Nb6Mn6BeSi3As2 (space group P2_1/m, No. 11) by r2SCAN -> volume per atom 14.2 Å^3/atom
MoMnFe (space group P4_122, No. 91), double counting: fixed, kelvin: 600 by r2SCAN+DMFT at 600 K with a fixed double counting -> DMFT magnetic-ion character of the band-edge states (lesser of the two edge values, 0 if there is no gap or a broad band defines it) 0.00 %
ilmenite-type zinc metasilicate by HSE06 -> Young's modulus calculated with HSE06 207 GPa, HSE06 shear modulus G 78 GPa, K0 210 GPa [measured: bulk modulus = 216 GPa (ilmenite, static compression XRD)]
VMo (space group Pm-3m, No. 221) by r2SCAN -> shear modulus of elasticity 66 GPa, Young's modulus 180 GPa